{"compound": "In2Cu2STeSe2", "space_group": "C2", "method": "DFT-LDA", "theoretical energy band gap [eV]": 0.00}
{"compound": "Al2SeSTe", "space_group": "Cc", "system": "keeping the Ga2SeSTe lattice", "method": "SevenNet-l3i5 (machine-learned potential)", "remark": "without LO-TO splitting", "highest-frequency Γ mode without LO–TO splitting [cm⁻¹]": 423}
{"compound": "CaBe2P2", "space_group": "P-3m1", "method": "HSE06 hybrid DFT", "theoretical Eg (direct) [eV]": 2.207}
{"compound": "SnGe3S8", "space_group": "C2", "method": "r2SCAN meta-GGA", "mass density [g/cc]": 3.231, "mean NN distance [Å]": 2.239, "lattice parameter a [Å]": 8.144, "b-axis length [Å]": 9.170, "unit cell dimension c [Å]": 8.163, "angle β between the conventional lattice vectors a and c [°]": 90.02}
{"compound": "Ni2Ti2GeSi", "space_group": "R3m", "method": "r2SCAN meta-GGA", "E_f [eV atom⁻¹]": -0.79}
{"compound": "NbTaHf4C6", "space_group": "C2/m", "method": "SOGGA11", "E_f [eV atom⁻¹]": -1.19}
{"compound": "Pt5S3Se5Te2", "space_group": "P3m1", "system": "-2% biaxial strain in the (0001) plane", "method": "HSE06+D3(BJ)", "remark": "doubtful: it relaxed to a cell whose proportions differ from the given one's by over 8%", "atomic volume [Å^3/atom]": 19.2}
{"compound": "Pd4Y3LaO10", "space_group": "Pm", "system": "biaxial ε∥ = +1.2%, (001) plane", "method": "r2SCAN meta-GGA", "energy relative to the unstrained structure [meV per atom]": 2.643, "mean in-plane stress σ∥ (positive = tensile) [GPa]": 2.677}
{"compound": "CsNaCd2As2", "space_group": "P-3m1", "method": "PET-OMat-S+D3(BJ) (machine-learned potential)", "remark": "doubtful: it relaxed to a cell whose proportions differ from the given one's by over 8%", "G_Hill [GPa]": 17.04, "VRH Young's modulus [GPa]": 43.04, "elastic modulus C11 [GPa]": 66.86, "elastic modulus C12 [GPa]": 21.24, "elastic modulus C13 [GPa]": 18.58, "elastic modulus C33 [GPa]": 35.52}
{"compound": "CdSr2O3", "space_group": "I4/mmm", "method": "HLE17", "theoretical Eg (direct) [eV]": 2.481}
{"compound": "ZrSn", "space_group": "Cmcm", "method": "PET-OMat-S (machine-learned potential)", "atomic volume [Å^3/atom]": 23.4}
{"compound": "Al4Pd2YBa", "space_group": "Amm2", "method": "GGA-PBEsol", "remark": "without LO-TO splitting", "highest-frequency Γ mode without LO–TO splitting [cm⁻¹]": 332}
{"compound": "Sc2Se2S", "space_group": "Immm", "method": "HSE06 hybrid DFT", "theoretical energy band gap [eV]": 1.23}
{"compound": "AlGaBAs3", "space_group": "P3m1", "method": "WC", "bulk modulus K [GPa]": 83}
{"compound": "Zn4YAg", "space_group": "P6/mmm", "method": "AM05", "E_f [eV atom⁻¹]": -0.26}
{"compound": "Al4C2SSe", "space_group": "I-4", "system": "+1.8% [100]/[001] shear strain", "method": "r2SCAN meta-GGA", "energy relative to the unstrained structure [meV per atom]": 1.598, "shear stress [GPa]": 1.798}